Calculated properties

* amorphous SiO2 with 4.1 Si-CH3 per nm², C atom (in a molecule with no bond to the surface; bonded to 3 H and N; one of 6 alike) of intact adsorbed ZrCp(NMe2)3, coverage 0.69 per nm²: r2SCAN ΔSCF on r2SCAN+rVV10 geometries (remark: not checked against measurements; one small patch, and a learned potential made the glass) initial-state part of the C 1s shift (relative to C bonded to 3 H and N in gaseous ZrCp(NMe2)3) -0.12 eV
* monoclinic gallium oxide, substitutional C impurity at the O site paired with a substitutional Ti impurity at the Ga site (CO–TiGa), charge -1, on the O site with 4 Ga at 1.87 to 2.07 Å and the Ga site with 6 O at 1.94 to 2.07 Å, atom: C with 3 Ga at 1.88 to 2.00 Å and 1 Ti at 1.93 Å, part of the defect: r2SCAN ΔSCF (remark: such values missed their lab check) initial-state contribution to the C 1s core-level shift relative to interstitial C in charge state +4 -10.18 eV
* (OH + H)/Si(100)-(2×1) (one pair per dimer, all OH on one side of the row), C atom (in a molecule with no bond to the surface; bonded to 2 O and C) of intact adsorbed EtCOOH, adsorbed at an areal density of 0.85/nm²: r2SCAN ΔSCF on r2SCAN+rVV10 geometries (remark: not checked against measurements; the surface is metastable, as it has a lower form; at best metastable, as a reacted form is lower) initial-state part of the C 1s shift (relative to C bonded to 2 O and C in gaseous EtCOOH) 0.29 eV
* clean, distorted cubic TaN(100) surface, C atom (bonded to 3 H and N; one of 3 alike) of intact adsorbed NMe3, adsorbed at an areal density of 0.65/nm²: r2SCAN ΔSCF on r2SCAN+rVV10 geometries (remark: not checked against measurements; the thin slab distorts; the surface is metastable, as it has a lower form; the slab is probably too thin, so it may be 0.4 eV off) initial-state part of the C 1s shift (relative to C bonded to 3 H and N in gaseous NMe3, after adding the adsorbate-free surface's work function) 1.26 eV
* bare W(110), C atom (bonded to 3 H and C) of intact adsorbed butanal, coverage 0.88 per nm²: r2SCAN ΔSCF on r2SCAN+rVV10 geometries (remark: not checked against measurements) initial-state part of the C 1s shift (relative to C bonded to 3 H and C in gaseous butanal, after adding the adsorbate-free surface's work function) 0.83 eV
* hydroxylated monoclinic HfO2(-111), with 2.3 terminal OH and 2.3 bridging OH per nm², C atom (bonded to O and Cr; one of 5 alike) of intact adsorbed Cr(CO)6, coverage 0.76 per nm²: r2SCAN ΔSCF on r2SCAN+rVV10 geometries (remark: not checked against measurements; a bond of the surface opens) C 1s initial-state CLS relative to the C bonded to O and Cr in the free Cr(CO)6 molecule -0.34 eV
* H-covered Ru(0001) (θ = 1 ML, fcc sites), C atom (in a molecule with no bond to the surface; bonded to H and 2 C; one of 5 alike) of intact adsorbed PhSH, adsorbed at an areal density of 0.99/nm²: r2SCAN ΔSCF on r2SCAN+rVV10 geometries (remark: not checked against measurements) initial-state part of the C 1s shift (relative to C bonded to H and 2 C in gaseous PhSH, a mean over 5 such atoms, after adding the adsorbate-free surface's work function) 0.63 eV
* bare TiN(100), C atom (in C4H12NSi; bonded to 2 H, N and C; one of 2 alike) of the adsorbed product of the step SiH2(NEt2)2 → SiH2(NEt2)* + NEt2*, coverage 0.86 per nm²: r2SCAN ΔSCF on r2SCAN+rVV10 geometries (remark: not checked against measurements; the program warned about the relaxation's electronic state; the product may have lower forms) initial-state part of the C 1s shift (relative to C bonded to 2 H, N and C in gaseous SiH2(NEt2)2, after adding the adsorbate-free surface's work function) 0.40 eV
* Si3N4 (amorphous, 4.3 NH2 + 4.3 NH per nm²), C atom (in a molecule with no bond to the surface; bonded to 2 O and C) of intact adsorbed acetic acid, adsorbed at an areal density of 0.86/nm²: r2SCAN ΔSCF on r2SCAN+rVV10 geometries (remark: not checked against measurements; one small patch, and a learned potential made the glass; the surface is metastable, as it has a lower form) initial-state C 1s binding energy shift with respect to C bound to 2 O and another C in gaseous AcOH -0.74 eV